orthorhombic Rb2NaFeBr6 (Immm), spins up-up-down / LDA+U / net magnetic moment μ 0.17 Bohr magnetons per atom
rhombohedral Hf3Te2Se (R32) / r²SCAN / K0 116 GPa
rhombohedral Na4BaAs2 (R-3m), +2% biaxial strain in the (10-10) plane / r²SCAN / volume 27.7 Å^3/atom
cubic Rb2PdH6 (Fm-3m), +1% biaxial strain in the (001) plane / G0W0+BSE / binding energy of the lowest zero-momentum exciton 1.396 eV / refractive index n at 589 nm with electron-hole interaction 1.760
hexagonal Bi2Si3O9 (P6_3/m) / B3PW91 / computed bandgap energy 5.37 eV
cubic Sr2PdAg (Fm-3m) / revTPSS / near-Fermi-level density of states (DOS, window half-width ≈ 0.2 eV) 0.506 states/eV per atom / Fermi velocity averaged over the Fermi surface 6.322 10⁵ m/s
rhombohedral Sn3Si4C2Ge5 (R3m) / DFT-LDA / near-Fermi-level density of states (DOS, window half-width ≈ 0.4 eV) 0.169 states/eV per atom
rhombohedral Mg2PbHg4Te7 (R3m) / HSE / computed bandgap energy 0.66 eV
rhombohedral ordered Mg0.875Zn0.125O (R-3m) / r²SCAN / formation energy per atom -2.86 eV per atom
ZrTa5B6 (C2/m), +2% biaxial strain in the (001) plane / PET-MAD-S 1.6 (machine-learned potential) / volume 12.9 Å^3/atom
rhombohedral Ge4Sb2S7 (R-3m) / DFT-LDA (remark: doubtful: it includes the strain energy of another functional's geometry) / formation energy per atom -0.48 eV per atom
monoclinic PbGe2S3 (P2_1/m) / PET-OMat-S (machine-learned potential) (remark: doubtful: it relaxed to a cell whose proportions differ from the given one's by over 8%) / G_Hill 4.72 GPa / isotropic Young's modulus in the Voigt–Reuss–Hill (VRH) scheme 12.40 GPa / polycrystalline Poisson's ratio ν (Hill average) 0.315 / polycrystalline longitudinal sound velocity 1.886 km/s / transverse sound velocity vt of the polycrystalline aggregate 0.980 km/s / ΘD (elastic) 111.3 K
orthorhombic KU2S6 (Immm) / GGA-PBEsol / formation energy per atom -1.23 eV per atom
AuCl3 (P21/c) / evGW0@r2SCAN / computed bandgap energy 3.54 eV
monoclinic Mg2Zn2CdSe4Te (Cm), R3m order with 20% unlike pairs / r²SCAN / ΔE relative to the Cm ordered structure (47% unlike pairs) 4.308 meV atom⁻¹
tetragonal Hf3Nb3Ru4Ir2 (P4/mmm), on the lattice of Hf3Zr3Ru4Ir2 / HSE / computed bandgap energy 0.00 eV
tetragonal ScPt5Sb (P4/mmm), at 4.5 GPa / DFT-LDA / near-Fermi-level density of states (DOS, window half-width ≈ 0.2 eV) 0.160 states/eV per atom
NbW2MoS8 (P3m1), -1.2% uniaxial strain along [1-100] / HSE12 / computed bandgap energy 0.00 eV
VRuMn2 (P4/mmm) / GGA-PBEsol (remark: not the ground state) / min. optical phonon freq. at Γ (imag. as negative) 150.7 cm-1
cubic Ti3PbO (Pm-3m) / GGA-PBEsol / net magnetic moment μ 0.42 Bohr magnetons per atom
tetragonal WPd (P4/nmm) / rev-vdW-DF2 / formation energy per atom 0.12 eV per atom
Co2TiSi2 (I4/mmm) / WC / computed bandgap energy 0.00 eV
Hf2PtNiSi2 (R3m) / DFT-LDA / computed bandgap energy 0.85 eV
Au2Co2TeO6 (C2/m) / PBEsol+DMFT / computed bandgap energy 0.41 eV
Y2Mo2O7 pyrochlore, +0.8% uniaxial strain along [001] / r²SCAN / near-Fermi-level density of states (DOS, window half-width ≈ 0.4 eV) 0.222 states/eV per atom / spin polarization P close to the Fermi level 99.97 % / largest atomic spin magnetic moment 1.764 Bohr magnetons / energy relative to the unstrained structure 0.540 meV atom⁻¹ / uniaxial stress (+ tensile, − compressive) 2.011 GPa
cubic ScAgLiAl (F-43m) / BEEF-vdW / K0 72 GPa
orthorhombic SrRu2Ga5 (Immm) / GGA-PBEsol / near-Fermi-level density of states (DOS, window half-width ≈ 0.2 eV) 0.494 states/eV per atom
ZrMo2S8 (C2/m) / rSCAN (remark: doubtful: it includes the strain energy of another functional's geometry) / formation energy per atom -0.63 eV per atom
cubic Tl2SnCl6 (thallium hexachlorostannate) (Fm-3m) / GGA-PBEsol (remark: doubtful) / direction-averaged hole mass mh (harmonic mean) 1.441 m₀
orthorhombic ordered In0.25Al0.75P (Amm2), on the lattice of GaAl3P4 / RS-DDH / computed smallest direct gap 2.051 eV
monoclinic Cd2InSn (P2_1/m) / HSE / volume 25.2 Å^3/atom
orthorhombic PF3 (phosphorus(III) fluoride) (Ama2), +0.75% biaxial strain in the (100) plane / r2SCAN+D4 (remark: doubtful) / direction-averaged hole mass mh (harmonic mean) 5.277 m₀